Simulation summary

Au4Ag4Si (I4/mmm) | GGA-PBEsol | heat of formation 0.00 eV/atom
HgZn6Te7 (R3m) | PET-MAD-S 1.6 (machine-learned potential) | heat of formation -0.53 eV/atom
RuCo2NiIrAl5 (Amm2) | GGA-PBEsol | heat of formation -0.70 eV/atom
AgZn5 (P-62m) | SOGGA | heat of formation -0.05 eV/atom